| formula | case | functional | remark | binding energy (positive if bound) relative to interstitial F 7.0 Å into the amorphous InGaZnO4, Fermi level at the VBM of amorphous InGaZnO4 [eV] | energy to release F to an interstitial site 7.0 Å into amorphous InGaZnO4, Fermi level at mid-gap of amorphous InGaZnO4 [eV] | energy to release F to an interstitial site 7.0 Å into amorphous InGaZnO4, Fermi level at the CBM of amorphous InGaZnO4 [eV] |
|---|---|---|---|---|---|---|
| C_O accompanied by added F near the interface of an a-SiO2 layer on a-InGaZnO4 (model #2) | d_int = 2.0 Å (in a-InGaZnO4, from interface #1) | HSE | one site in one model; includes a wider rearrangement of the stack; an unsure charge correction; not checked against measurements | -2.78 | 0.30 | 0.30 |